Computed values

The reaction C4H9S* → C4H8 + S* + H* at a full inhibitor layer of butanethiol (bound by BuSH + F* → C4H9S* + HF; 4.2 per nm²) on F-terminated amorphous HfO2 (6.7 F nm⁻²) (in-plane cell area 1.19 nm²) was studied in optB88-vdW//r²SCAN+rVV10 (remark: r2SCAN+rVV10 missed its lab check on layers' densities and losses; one patch of a glass that a learned potential made; the slab has a lower form), where its activation energy equals 2.21 eV, its reaction energy to the adsorbed products equals 1.19 eV, its reaction energy including product desorption equals 1.88 eV and its ΔE_des (gaseous product) equals 0.69 eV.
Within optB88-vdW//r²SCAN+rVV10, the reaction [C6H6N]* + GaMe3 → Me* + [C6H6N]GaMe2 (GaMe3 = trimethylgallium) at a full inhibitor layer of aniline (bound by aniline → C6H6N* + ½ H2; 4.5 per nm²) on clean TiN(100) (in-plane cell area 1.78 nm²) (remark: not checked against measurements; a higher saddle may lie on the way; from a constrained structure, not a true saddle) is found to have an apparent activation energy relative to the separated reactants of 2.03 eV and a ΔE‡ (from the adsorbed state) of 2.58 eV.
The reaction C3H7O* + H2O → iPrOH + OH* at a full inhibitor layer of isopropanol (bound by iPrOH → C3H7O* + ½ H2; 4.0 per nm²) on clean W(110) (in-plane cell area 1.48 nm²) was studied in r²SCAN+rVV10 (remark: this method missed its lab check on layers' densities and losses; includes a rearrangement of the surface; the top comes before the co-reactant splits), where its ΔE‡ (from the adsorbed state) equals 0.25 eV.
Within transition-state theory on HSE06-D3(BJ)//r²SCAN+rVV10, the reaction Mo(MeCp)(CO)2(NO) → Mo(MeCp)(CO)(NO)* + CO (Mo(MeCp)(CO)2(NO) = dicarbonyl(methylcyclopentadienyl)(nitrosyl)molybdenum) at a full inhibitor layer of (dimethylamino)trimethylsilane (bound by SiMe3(NMe2) + H* → SiC3H9* + C2H7N; 2.8 per nm²), less one molecule per cell, on a-SiO2 slab with 4.1 surface OH per nm² (1.45 nm² supercell, gas pressure 10 Pa) (remark: not checked against measurements; an unconfirmed saddle; one patch of a glass that a learned potential made; the slab has a lower form; with estimated vibrations) is found to have a log10 of the first-order rate constant for reaction of the adsorbed species, in s⁻¹, at 250 °C of -5.6.
Within optB88-vdW//r²SCAN+rVV10, the reaction [C5H14NSi]* + Hf(OiPr)4 → OiPr* + [C5H14NSi]Hf(OiPr)3* (Hf(OiPr)4 = tetraisopropoxohafnium) at a full inhibitor layer of (dimethylamino)trimethylsilane (bound by SiMe3(NMe2) → SiC5H14N* + ½ H2; 1.9 per nm²) on clean Ru(0001) (in-plane cell area 1.57 nm²) (remark: not checked against measurements; an unconfirmed saddle) is found to have a ΔE‡ (from the adsorbed state) of 2.25 eV.
Within optB88-vdW//r²SCAN+rVV10, the reaction HfCl4 → HfCl3* + Cl* at a full inhibitor layer of butyltrihydroxysilane (bound by Si(nBu)(OH)3 → SiC4H11O3* + ½ H2; 5.4 per nm²) on bare Cu(111) (1.48 nm² cell) (remark: not checked against measurements; includes a rearrangement of the surface; other bonds change too; the reference layer relaxed to a lower form) is found to have a reaction energy from the separated reactants to the adsorbed products of 0.45 eV.